Computed values

## tetragonal Cu2BeGeS4 (I-4)
DFT (r2SCAN) results
net spin moment: 0.00 μB/atom